We ran CCSD(T)//ωB97X-D3(BJ) on the gas-phase ion-pair formation e⁻ + 4-MeOC6H4NH2 → C7H7O⁺ (SMILES COc1cc[c]cc1) + NH2⁻ + e⁻ (parent molecule: 4-methoxyaniline) (remark: not checked against measurements; a ground state's spin is unsure) and found that its thermodynamic energy threshold E_thr at 0 K is 11.86 eV.
We ran PBE0-D3(BJ)//ωB97X-D3(BJ) on the gas-phase ion-pair formation e⁻ + SeH(NHtBu) → Se(NHtBu)⁺ + H⁻ + e⁻ (remark: not checked against measurements) and found that its thermodynamic energy threshold E_thr at 0 K is 9.82 eV.
We ran r2SCAN-D4//ωB97X-D3(BJ) on the gas-phase dissociative ionization e⁻ + SbH(NEtMe)2 → SbH(NEtMe)⁺ + NEtMe + 2 e⁻ (remark: not checked against measurements) and found that its thermodynamic energy threshold E_thr at 0 K is 8.50 eV.
We ran B2GP-PLYP-D3(BJ)//ωB97X-D3(BJ) on the gas-phase ion-pair formation e⁻ + IrCp(CO)(thf) → IrCp(CO)⁻ + THF⁺ + e⁻ (thf: tetrahydrofuran) (remark: not checked against measurements) and found that its thermodynamic energy threshold E_thr at 0 K is 8.90 eV.
We ran r2SCAN-D4//ωB97X-D3(BJ) on the gas-phase dissociative electron attachment e⁻ + TeMe(NHtBu) → TeMe + NHtBu⁻ (remark: not checked against measurements) and found that its thermodynamic energy threshold E_thr at 0 K is 1.20 eV.
We ran CCSD(T)//ωB97X-D3(BJ) on H⁺ ejection from gaseous C2F5CH=CH2 under electron impact (products: CF3CF2CHCH + H⁺ + 2 e⁻) (parent molecule: 3,3,4,4,4-pentafluoro-1-butene) and found that its thermodynamic energy threshold E_thr at 0 K is 18.39 eV.
We ran r2SCAN-D4//ωB97X-D3(BJ) on the gas-phase dissociative electron attachment e⁻ + LaCl2(OEt) → LaCl2⁻ + OEt (remark: not checked against measurements; a structure keeps a stray imaginary mode) and found that its thermodynamic energy threshold E_thr at 0 K is 3.53 eV.
When the gas-phase dissociative ionization e⁻ + TiCl3(dmp) → TiCl2(dmp)⁺ + Cl + 2 e⁻ (dmp: 3-dimethylaminopropyl) is calculated with B2GP-PLYP-D3(BJ)//ωB97X-D3(BJ) (remark: not checked against measurements), the thermodynamic energy threshold E_thr at 0 K is 10.11 eV.
When the gas-phase ion-pair formation e⁻ + FeCpEt(CO)2 → FeEt(CO)2⁺ + Cp⁻ + e⁻ is calculated with B2GP-PLYP-D3(BJ)//ωB97X-D3(BJ) (remark: not checked against measurements; spin-contaminated), the thermodynamic energy threshold E_thr at 0 K is 9.34 eV.
When the gas-phase dissociative ionization e⁻ + Te(NH2)(OtBu) → Te(OtBu)⁺ + NH2 + 2 e⁻ is calculated with ωB97M-V//ωB97X-D3(BJ) (remark: not checked against measurements), the thermodynamic energy threshold E_thr at 0 K is 10.35 eV.
We ran r2SCAN-D4//ωB97X-D3(BJ) on the gas-phase dissociative electron attachment e⁻ + Co(CO)2(NO)(thf) → Co(CO)2(thf)⁻ (as loosely held pieces) + NO (thf: tetrahydrofuran) (remark: not checked against measurements; a ground state's spin is unsure) and found that its thermodynamic energy threshold E_thr at 0 K is 2.02 eV.
We ran r2SCAN-D4//ωB97X-D3(BJ) on the gas-phase dissociative electron attachment e⁻ + As(SMe)3 → As(SMe)2⁻ + SMe (remark: not checked against measurements) and found that its thermodynamic energy threshold E_thr at 0 K is 0.68 eV.
We ran PBE0-D3(BJ)//ωB97X-D3(BJ) on the gas-phase dissociative electron attachment e⁻ + ZrH(vinyl)3 → ZrH(vinyl)2⁻ (rearranged) + C2H3 (remark: not checked against measurements; a ground state's spin is unsure) and found that its thermodynamic energy threshold E_thr at 0 K is 2.78 eV.
We ran CCSD(T)//ωB97X-D3(BJ) on the gas-phase dissociative electron attachment e⁻ + Y(NH2)(OEt)2 → Y(NH2)(OEt)⁻ + OEt (remark: not checked against measurements; a structure keeps a stray imaginary mode) and found that its thermodynamic energy threshold E_thr at 0 K is 3.97 eV.
We ran CCSD(T)//ωB97X-D3(BJ) on the gas-phase dissociative electron attachment e⁻ + AsMe2Ph → AsMePh⁻ + CH3 (remark: not checked against measurements) and found that its thermodynamic energy threshold E_thr at 0 K is 1.40 eV.
We ran PBE0-D3(BJ)//ωB97X-D3(BJ) on the gas-phase dissociative ionization e⁻ + NbF5(OMe2) → NbF5 + Me2O⁺ + 2 e⁻ (remark: not checked against measurements) and found that its thermodynamic energy threshold E_thr at 0 K is 10.48 eV.
We ran PBE0-D3(BJ)//ωB97X-D3(BJ) on the gas-phase ion-pair formation e⁻ + SiCl3(hfac) → SiCl3⁺ + hfac⁻ + e⁻ (hfac: hexafluoroacetylacetonato) (remark: not checked against measurements) and found that its thermodynamic energy threshold E_thr at 0 K is 7.95 eV.
When the gas-phase dissociative ionization e⁻ + Pd(OH)(dmap) → Pd(dmap) + OH⁺ + 2 e⁻ (dmap: 1-dimethylamino-2-propoxo) is calculated with ωB97M-V//ωB97X-D3(BJ) (remark: not checked against measurements), the thermodynamic energy threshold E_thr at 0 K is 15.82 eV.
When the gas-phase dissociative ionization e⁻ + BH(NMe2) → BH + NMe2⁺ (rearranged) + 2 e⁻ is calculated with B2GP-PLYP-D3(BJ)//ωB97X-D3(BJ) (remark: not checked against measurements), the thermodynamic energy threshold E_thr at 0 K is 10.48 eV.
We ran CCSD(T)//ωB97X-D3(BJ) on the gas-phase dissociative ionization e⁻ + C6F6 → C6F5⁺ + F + 2 e⁻ (parent molecule: hexafluorobenzene) (remark: a ground state's spin is unsure) and found that its thermodynamic energy threshold E_thr at 0 K is 15.02 eV.
We ran ωB97M-V//ωB97X-D3(BJ) on the electron-impact fragmentation of GaCl2(NiPr2) gas into the cation GaCl(NiPr2)⁺ and the atomic anion Cl⁻ (remark: not checked against measurements) and found that its thermodynamic energy threshold E_thr at 0 K is 7.25 eV.
When the gas-phase dissociative ionization e⁻ + PH(NEt2)2 → PH(NEt2)⁺ + NEt2 + 2 e⁻ is calculated with r2SCAN-D4//ωB97X-D3(BJ) (remark: not checked against measurements), the thermodynamic energy threshold E_thr at 0 K is 9.02 eV.
We ran B2GP-PLYP-D3(BJ)//ωB97X-D3(BJ) on the gas-phase dissociative electron attachment e⁻ + Te(tBu)Cl → Te(tBu) + Cl⁻ (remark: not checked against measurements) and found that its thermodynamic energy threshold E_thr at 0 K is -0.83 eV.
We ran PBE0-D3(BJ)//ωB97X-D3(BJ) on the gas-phase dissociative ionization e⁻ + MoCl4(NMe2) → MoCl4 + NMe2⁺ (rearranged) + 2 e⁻ (remark: not checked against measurements) and found that its thermodynamic energy threshold E_thr at 0 K is 7.60 eV.